MoO2Br2 adsorbed on the Br-precovered (6.5 nm⁻²), Si-terminated (112) surface of tetragonal MoSi2 (1.24 nm² cell) was studied in optB88-vdW//rev-vdW-DF2 (remark: the same calculation in rev-vdW-DF2 missed its lab check on clean surfaces; the surface itself rearranges; it may split as it lands; an adsorbed state may be short-lived; the layer has a lower arrangement that the search missed), where its shift in adsorption energy vs. the clean surface (positive if weaker) equals 1.04 eV. MoO2F2 on CH3-precovered Mo(110) (7.1 CH3/nm²) (1.12 nm² cell) was studied in optB88-vdW//rev-vdW-DF2 (remark: the same calculation in rev-vdW-DF2 missed its lab check on clean surfaces; it may split as it lands), where its shift in adsorption energy vs. the clean surface (positive if weaker) equals 1.08 eV. Within r²SCAN+rVV10//rev-vdW-DF2, SiH3N(CH3)2 adsorbed on Si-terminated CoSi2(111) precovered with 2.7 Me-amd per nm² (1.49 nm² cell, Me-amd: N,N'-dimethylacetamidinate) (remark: the same calculation in rev-vdW-DF2 missed its lab check on clean surfaces; an adsorbed state may be short-lived; the layer has a lower arrangement that the search missed; the clean surface's cell may differ in width; it binds differently on the clean surface) is found to have a shift in adsorption energy vs. the clean surface (positive if weaker) of 0.68 eV. Within optB88-vdW//rev-vdW-DF2, N2H4 adsorbed on Ru(10-15) precovered with 1.8 PhEt per nm² (1.69 nm² cell, PhEt: ethylbenzene) (remark: the same calculation in rev-vdW-DF2 missed its lab check on clean surfaces; the clean surface's cell may differ in width) is found to have a shift in adsorption energy vs. the clean surface (positive if weaker) of 0.57 eV. CH3CH2O adsorbed on the Rh(111) surface with 1.9 preadsorbed EtCp ligands per nm² (1.57 nm² cell) was studied in optB88-vdW//rev-vdW-DF2 (remark: the same calculation in rev-vdW-DF2 missed its lab check on clean surfaces; the clean surface's cell may differ in width), where its shift in adsorption energy vs. the clean surface (positive if weaker) equals 0.18 eV. CH3CH2I adsorbed on the (111) face of iridium after preadsorption of 1.9 C5H4CH3 groups per nm² (1.61 nm² cell) was studied in optB88-vdW//rev-vdW-DF2 (remark: the same calculation in rev-vdW-DF2 missed its lab check on clean surfaces; the clean surface's cell may differ in width), where its shift in adsorption energy vs. the clean surface (positive if weaker) equals 0.08 eV. AlCl3 adsorbed on Al-terminated RuAl(100) precovered with 1.9 dmbd per nm² (1.61 nm² cell, dmbd: 2,3-dimethylbutadiene) was studied in RPBE//rev-vdW-DF2 (remark: the same calculation in rev-vdW-DF2 missed its lab check on clean surfaces; the clean surface's cell may differ in width), where its shift in adsorption energy vs. the clean surface (positive if weaker) equals 0.54 eV. Within r²SCAN+rVV10//rev-vdW-DF2, AlH(CH3)2 adsorbed on Al-terminated Al3Ti(110) precovered with 8.6 CH3 per nm² (1.4 nm² cell) (remark: the same calculation in rev-vdW-DF2 missed its lab check on clean surfaces; an adsorbed state may be short-lived; the layer has a lower arrangement that the search missed; the layer is metastable; it binds differently on the clean surface) is found to have a shift in adsorption energy vs. the clean surface (positive if weaker) of 1.13 eV. AlI3 on Al-terminated θ-CuAl2(001) at an hfac precoverage of 2.2 per nm² (1.83 nm² cell, hfac: hexafluoroacetylacetonate) was studied in rev-vdW-DF2 (remark: this method missed its lab check on clean surfaces; the surface itself rearranges; the layer rearranges into a higher form than its reference, and a lower one may exist; an adsorbed state may be short-lived; the layer has a lower arrangement that the search missed; the search may have missed a lower arrangement of the layer; the clean surface's cell may differ in width; it binds differently on the clean surface), where its shift in adsorption energy vs. the clean surface (positive if weaker) equals 1.31 eV. SiH3CH3 adsorbed on Ru/Si-terminated CsCl-type RuSi(110) precovered with 8.2 CH3 per nm² (0.97 nm² cell) was studied in r²SCAN+rVV10//rev-vdW-DF2 (remark: the same calculation in rev-vdW-DF2 missed its lab check on clean surfaces; the surface itself rearranges; the layer rearranges into a higher form than its reference, and a lower one may exist; it may split as it lands), where its shift in adsorption energy vs. the clean surface (positive if weaker) equals 1.54 eV. Al(CH3)2Cl adsorbed on Al/Sc-terminated Al3Sc(111) precovered with 16.4 Al per nm² (1.16 nm² cell) was studied in rev-vdW-DF2 (remark: this method missed its lab check on clean surfaces; the surface itself rearranges; an adsorbed state may be short-lived; it binds differently on the clean surface), where its shift in adsorption energy vs. the clean surface (positive if weaker) equals 0.02 eV. AlH(CH3) adsorbed on Al-terminated γ-TiAl(110) precovered with 17.5 F per nm² (1.37 nm² cell) was studied in optB88-vdW//rev-vdW-DF2 (remark: the same calculation in rev-vdW-DF2 missed its lab check on clean surfaces; the surface itself rearranges; the layer rearranges into a lower form than its reference; the search may have missed a lower arrangement of the layer; may include a further rebuilding of the surface; it binds differently on the clean surface), where its shift in adsorption energy vs. the clean surface (positive if weaker) equals 0.28 eV.